Within PBE0-D3(BJ)//ωB97X-D3(BJ), the gas-phase dissociative ionization e⁻ + GaCl(OEt) → GaCl⁺ + OEt + 2 e⁻ (remark: not checked against measurements; a structure keeps a stray imaginary mode) is found to have a thermochemical onset at 0 K of 11.20 eV. Within ωB97M-V//ωB97X-D3(BJ), the gas-phase dissociative ionization e⁻ + IrCp(CO)(CNMe) → IrCp(CNMe)⁺ + CO + 2 e⁻ (CNMe: methyl isocyanide) (remark: not checked against measurements; far from the other functionals) is found to have a thermochemical onset at 0 K of 8.78 eV.